{"compound": "anti-ThCr2Si2-type Er2BiO2", "space_group": "I4/mmm", "system": "at 2.5 GPa", "method": "DFT-PBEsol", "cell volume per atom [Å3/atom]": 19.0}
{"compound": "Pd2AuBi4", "space_group": "R-3m", "system": "at p = 1 GPa", "method": "DFT-PBEsol", "density of states within about 0.2 eV of the Fermi energy [states/eV per atom]": 0.387}
{"compound": "Ge3Si3N8", "space_group": "R3", "system": "(0001) plane strained biaxially by +1.5%", "method": "evGW0@r2SCAN", "theoretical VBM–CBM gap [eV]": 4.69}
{"compound": "Pd2Rh2Cu", "space_group": "Cmcm", "method": "DFT-HSE06", "heat of formation [eV atom⁻¹]": 0.08}